First-principles data

We ran r²SCAN on Pb7Ga2 (P-31m, #162) and found that its density is 10.14 g cm⁻³, its mean nearest-neighbour distance is 3.345 angstrom, its unit-cell parameter a is 5.980 angstrom, its lattice parameter c is 8.404 angstrom and its mean Ga–neighbor distance (12 nearest neighbors) is 3.397 angstrom.